{"compound": "ordered InGaS0.5Te2.5", "space_group": "Cm", "system": "+4.5% equibiaxial strain in (100), other strain components zero", "method": "DFT-HSE06", "⟨dNN⟩ [Å]": 2.617, "shortest S–neighbor distance in the first coordination shell [Å]": 2.527, "d_max from S to its first coordination shell [Å]": 2.619}
{"compound": "ordered MoZrS2.5Te1.5", "space_group": "P3m1", "system": "lattice fixed to that of Mo2W2S5Te3", "method": "r2SCAN+rVV10", "⟨dNN⟩ [Å]": 2.544, "mean bond length between the Zr site and its 6 nearest neighbours [Å]": 2.629}
{"compound": "NiCo4", "space_group": "Immm", "system": "+1.6% equibiaxial strain in (100), other strain components zero", "method": "DFT-r2SCAN", "⟨dNN⟩ [Å]": 2.464, "shortest Co–neighbor distance in the first coordination shell [Å]": 2.464, "d_max from Co to its first coordination shell [Å]": 2.546}
{"compound": "LaMn2Sn2N", "space_group": "Cmmm", "system": "on the lattice of LaMn2Ge2N", "method": "DFT-PBEsol", "⟨dNN⟩ [Å]": 2.290, "mean bond length between the Sn site and its 5 nearest neighbours [Å]": 2.502}